When the reaction HfCp(NMe2)3 → C11H22HfN3* + H* (by C-H scission; HfCp(NMe2)3 = (cyclopentadienyl)tris(dimethylamido)hafnium) at a full inhibitor layer of butanoic acid (bound by nPrCOOH → C4H7O2* + ½ H2; 6.1 per nm²), less one molecule per cell, on bare copper(111) (supercell area 1.48 nm², p_gas = 10 Pa) is calculated with transition-state theory on r2SCAN+rVV10 (remark: not checked against measurements; a higher saddle may lie on the way; a product has no bond to the surface, and might desorb; an unconfirmed saddle; assumes that the H is carried off; the inhibitors move aside, over an unknown barrier; with estimated vibrations), the log10 of the net rate per site in s⁻¹, ignoring competing reactions (150 °C) is -26.7, the log10 of the net rate per site in s⁻¹, ignoring competing reactions (250 °C) is -22.1 and the log10 of the net rate per site in s⁻¹, ignoring competing reactions (350 °C) is -18.9. We ran r2SCAN+rVV10 on H2O adsorbed on a full inhibitor layer of benzenethiol (bound by PhSH → C6H5S* + ½ H2; 2.0 per nm²) on bare W(110) (1.48 nm² cell) and found that its shortest distance from the molecule's O to the surface's H is 2.29 Å and its net Bader charge of the adsorbed molecule is -0.04 e. We ran optB88-vdW//r2SCAN+rVV10 on the reaction C5H9O2* → C5H9O* + O* at a full inhibitor layer of pivalic acid (bound by tBuCOOH → C5H9O2* + ½ H2; 3.9 per nm²) on TiN(100) (clean surface) (simulation cell cross-section 1.78 nm²) (remark: r2SCAN+rVV10 missed its lab check on layers' densities and losses; the products may lie far above their lowest places) and found that its reaction energy (to the adsorbed products) is 1.79 eV. When the reaction [C6H6N]* + MoCl5 → Cl* + [C6H6N]MoCl4* at a full inhibitor layer of aniline (bound by aniline → C6H6N* + ½ H2; 4.0 per nm²) on Ru(0001) with a (2×2) overlayer of 0.25 ML O in hcp hollow sites (simulation cell cross-section 1.76 nm²) is calculated with optB88-vdW//r2SCAN+rVV10 (remark: not checked against measurements; an unconfirmed saddle; the adsorbed precursor is ionized, so this holds only at about one per cell), the activation barrier (from the adsorbed state) is 2.25 eV. When the reaction Ru(tmm)(CO)3 → Ru(tmm)(CO)2* + CO (Ru(tmm)(CO)3 = tricarbonyl(trimethylenemethane)ruthenium) at a full inhibitor layer of butanethiol (bound by BuSH + F* → C4H9S* + HF; 4.2 per nm²), less one molecule per cell, on amorphous HfO2 with 6.7 F per nm² (1.19 nm² cell, gas at 10 Pa) is calculated with transition-state theory on rev-vdW-DF2//r2SCAN+rVV10 (remark: not checked against measurements; one patch of a glass that a learned potential made; the slab has a lower form; with estimated vibrations), the Arrhenius activation energy of the reaction from the adsorbed state (250 °C) is 1.86 eV, the log10 of the rate constant of the reaction from the adsorbed state in s⁻¹ (250 °C) is -5.3, the log10 of the reverse rate constant in s⁻¹ (250 °C) is 11.3 and the log10 of the reaction probability per collision (250 °C) is -17.8. We ran transition-state theory on HSE06-D3(BJ)//r2SCAN+rVV10 on HCl adsorbed on a full inhibitor layer of acetic acid (bound by AcOH + OH* → C2H3O2* + H2O; 0.7 per nm²) on methyl-functionalized amorphous SiO2 (model of SiOCH) with 2.8 Si-CH3/nm² and 1.4 OH/nm² (supercell area 1.45 nm², p_gas = 10 Pa) (remark: r2SCAN+rVV10 missed its lab check on layers' densities and losses; one patch of a glass that a learned potential made; the slab may have a lower form) and found that its log10 of the equilibrium fractional coverage by the intact molecule, ignoring reactions (250 °C) is -7.1. When bis(ethylcyclopentadienyl)ruthenium adsorbed on a full inhibitor layer of octylphosphonic acid (bound by OctPO3H2 + NH2* → PC8H18O3* + NH3; 4.3 per nm²) on amorphous Si3N4 film surface with NH2 and NH site densities of 4.3 and 4.3 nm⁻², respectively (supercell area 1.16 nm², p_gas = 10 Pa) is calculated with transition-state theory on ωB97M-V//r2SCAN+rVV10 (remark: not checked against measurements; one patch of a glass that a learned potential made; the slab has a lower form; with estimated vibrations), the log10 of the equilibrium fractional coverage by the intact molecule, ignoring reactions (250 °C) is -8.2.